Computed values

At the r2SCAN meta-GGA level, KNa4SbO5 [C2/m] shows an electron effective mass m_n* (density of states) of 0.41 m_0, a conduction band effective density of states N_c at 300 K of 6.5e+18 per cm³, a CB1–CB2 separation of 2.43 eV, a hole effective mass of 4.6 m_0, a hole density-of-states effective mass of 8.3 m_0 and a hole effective density of states (Nv) at 300 K of 6e+20 per cm³.
At the r2SCAN meta-GGA level, Zr3Ru [Cmcm] shows an optical absorption per unit volume of a small spherical particle in water between 400 and 700 nm of 13 μm²/μm³ and an optical absorption per unit volume of a small spherical particle in water between 700 and 1350 nm of 4.8 μm²/μm³.
At the r2SCAN+rVV10 level, ScZrTe4 [P2/m] shows a V/N of 30.6 A^3/atom.
According to r2SCAN meta-GGA, Sc4InAl [P-6m2] has an E_form of -0.42 eV per atom.
At the r2SCAN with spin–orbit coupling level, Na2AsBr5 [C2] shows a band gap E_g including spin-orbit coupling (r2SCAN) of 1.91 eV.
At the r2SCAN meta-GGA level, Mg6Pt5Zn [P2/m] shows a zinc electric field gradient (V_zz) of -4.55 ×10²¹ V/m², a (V_xx − V_yy)/V_zz at the Zn site of 0.83, a Zn quadrupolar coupling constant C_Q (absolute value) of 13.4 MHz and a highest Zn NQR frequency of 3.65 MHz.
At the r2SCAN with spin–orbit coupling level, Fr2AgIrF6 [Fm-3m] shows a SOC-induced split-off energy of the valence band of 0.67 eV, a valence-band spin splitting Δ_v of 0.00 meV, a linear spin-splitting coefficient for holes of 0.00 eV Å, a CB spin splitting of 0.00 meV and a spin-splitting strength α in the conduction band of 0.00 eV Å.
According to r2SCAN+rVV10, Ta7Te12 [C2/m] has an E_form of -0.36 eV per atom.
At the r2SCAN meta-GGA level, MgNb2Ni9 [P4/mmm] shows a per-atom electron population of the occupied Nb(4d) states of 4.4, a niobium 4d band centre (filled states only, Fermi level at zero) of -4.02 eV, a per-atom electron population of the occupied Ni(3d) states of 8.9 and a nickel 3d band centre (filled states only, Fermi level at zero) of -2.59 eV.
According to r2SCAN meta-GGA, BaSn2 [Fd-3m] (remark: metallic, and in good metals electrons carry most of the heat) has a B/G ratio of 1.59, a longitudinal sound velocity of 3.35 km/s, a v_t of 1.96 km/s, a Debye sound velocity v_D of 2.17 km/s, a Debye temperature θ_D of 204 K and a theoretical minimum κ_L of 0.40 W m⁻¹ K⁻¹.
According to r2SCAN meta-GGA, Sr2RhCu6Zn [C2/m] has a calculated band gap E_g of 0.00 eV.
At the HSE06 hybrid DFT level, SrPd(SeO3)2 [C2/c] shows a calculated band gap E_g of 3.33 eV.
At the r2SCAN meta-GGA level, Y3Ge2Se [Immm] shows a plasma energy of 3.36 eV, an rms band velocity at the Fermi level of 5.04 ×10⁵ m/s, a ρ_0λ product of 23.4 ×10⁻¹⁶ Ω m², a smallest principal plasma frequency of 2.73 eV, a maximum Drude plasma frequency of 3.77 eV and a ρλ product along the best axis of 19.5 ×10⁻¹⁶ Ω m².
At the r2SCAN+U level, BiFe2InO6 [R3] shows a magnetic moment per atom of 0.00 μ_B/atom.
According to r2SCAN meta-GGA, NbVNi6 [Pmm2] has an elastic constant C44 of 88.5 GPa, an elastic constant C55 of 74.0 GPa and an elastic constant C66 of 51.2 GPa.
At the r2SCAN meta-GGA level, Pm6CrSi2S14 [P1] shows an average Bader charge of Pm of 1.98 e, an average Bader charge of Cr of 1.20 e, an average Bader charge of Si of 2.72 e and an average Bader charge of S of -1.32 e.